First-principles data

Within PBE0-D3(BJ)/SMD//B3LYP-D4, the aqueous cleavage of the Al-O bond of Al(OH)2(H2O)-OSi(OH)3 (a cluster model of a silicate of Al) by HF2⁻ (3 further explicit waters, etchant at 1 mol/L, a path on which the metal first binds the new group) (remark: this method missed its lab check; the change with temperature is unreliable; the metal has fewer neighbors than in many solids, so may react far more easily than its film; the metal may hold too few waters; ωB97M-V's barriers on metals are below measured ones; forms with a further bridge, which can be much lower, were left out) is found to have a lg(k/s⁻¹) per bond from Eyring theory at 80 °C and c(etchant) = 1 mol/L of 4.2. Within PBE0-D3(BJ)/SMD//B3LYP-D4, the breaking of the Si–Cl bond in SiCl2(OH)-Cl by aqueous HF2⁻ (3 further explicit waters, etchant at 1 mol/L, associative path) (remark: this method missed its lab check; the change with temperature is unreliable) is found to have a lg(k/s⁻¹) per bond from Eyring theory at 80 °C and c(etchant) = 1 mol/L of 5.9. Within ωB97M-V/C-PCM//B3LYP-D4, the breaking of the Ge-O bond in a cluster model of SiGe, GeH2(SiH3)-OH, by aqueous H2O2 along a pathway that preserves the latter's O-O bond (3 further explicit waters, etchant at 1 mol/L, associative path) (remark: this method missed its lab check; the change with temperature is unreliable) is found to have a lg(k/s⁻¹) per bond from Eyring theory at 80 °C and c(etchant) = 1 mol/L of -3.0. Within ωB97M-V/C-PCM//B3LYP-D4, the breaking of the Ga-O bond in a cluster model of Ga2O3, Ga(OH)F(H2O)-OGa(OH)2(H2O), by HF with H3O⁺ participation in the aqueous phase (3 further explicit waters, etchant at 1 mol/L, its parts already together, a path on which the metal first binds the new group) (remark: this method missed its lab check; the change with temperature is unreliable; the metal has fewer neighbors than in many solids, so may react far more easily than its film; the metal may hold too few waters; ωB97M-V's barriers on metals are below measured ones; forms with a further bridge, which can be much lower, were left out) is found to have a log10 k (Eyring, per bond, k in s⁻¹, 80 °C, 1 M preassociated etchant) of 1.9. Within ωB97M-V/C-PCM//B3LYP-D4, the aqueous cleavage of the Si-O bond of Si(CH2Cl)(OH)2-OSiH3 (a cluster model of a low-k film or a silane's monolayer) by OH⁻ (3 further explicit waters, etchant at 1 mol/L, associative path) (remark: this method missed its lab check; the change with temperature is unreliable) is found to have a lg(k/s⁻¹) per bond from Eyring theory at 80 °C and c(etchant) = 1 mol/L of 5.2. Ge–Si bond scission in aqueous GeH2(SiH3)-SiH3, a molecular model of SiGe, by H2O with the aid of H3PO4 (3 further explicit waters, etchant at 1 mol/L, direct path with no adduct) was studied in ωB97M-V/C-PCM//B3LYP-D4 (remark: this method missed its lab check; the change with temperature is unreliable; ωB97M-V's barriers for Ge and SiGe are far above those from measured etch rates), where its lg(k/s⁻¹) per bond from Eyring theory at 80 °C and c(etchant) = 1 mol/L equals -20.6 and its lg(k/s⁻¹) per bond from Eyring theory at 160 °C and c(etchant) = 1 mol/L equals -16.1. Within r²SCAN-D4/SMD//B3LYP-D4, the aqueous oxidation of the Si-Si bond of SiH(GeH3)(SiH3)-SiH3 (a cluster model of SiGe) by peracetic acid (3 further explicit waters, etchant at 1 mol/L, one-step oxidation) (remark: this method missed its lab check; the change with temperature is unreliable) is found to have a lg(k/s⁻¹) per bond from Eyring theory at 80 °C and c(etchant) = 1 mol/L of 0.4. the aqueous cleavage of the Si-As bond of SiH2(OH)-AsH2 (a cluster model of arsenic-doped silicon) by HF2⁻ (3 further explicit waters, etchant at 1 mol/L, associative path) was studied in LC-ωPBE-D3(BJ)/SMD//B3LYP-D4 (remark: this method missed its lab check; the change with temperature is unreliable), where its lg(k/s⁻¹) per bond from Eyring theory at 80 °C and c(etchant) = 1 mol/L equals 4.6.